We ran HSE06 (partly with r2SCAN force constants) + T-matrix and Boltzmann transport on the Na_In defect in rhombohedral ZnInGaO4 (indium gallium zinc oxide) (R3m, no. 160) (ordered model, q = -2, n_def = 1×10²⁰ cm⁻³, without phonon-carrier scattering) (remark: the same calculation in r2SCAN missed its lab check on dopants that give free carriers; the defect's scattering is probably a little low; the change in the bonds probably reaches beyond the atoms calculated; the real, disordered material conducts heat much less well) and found that its c-axis lattice thermal conductivity κL at room temperature is 16.0 W/(m K). When the W_Al defect in alpha-alumina (R-3c, no. 167) (total spin moment of 2 μB in the +1 charge state and 3 μB in the 0 charge state) is calculated with HSE06 hybrid DFT (remark: a lower state was found; such values missed their lab check), the lattice relaxation energy in charge state +1, starting from the relaxed structure of charge state 0 is 1.10 eV, the Huang–Rhys factor in charge state +1, starting from the geometry of charge state 0 is 12, the ħΩ (charge +1, +1/0 configuration coordinate) is 84 meV, the lattice relaxation energy in charge state 0, starting from the relaxed structure of charge state +1 is 1.11 eV, the Huang–Rhys factor in charge state 0, starting from the geometry of charge state +1 is 12 and the ħΩ (charge 0, +1/0 configuration coordinate) is 83 meV.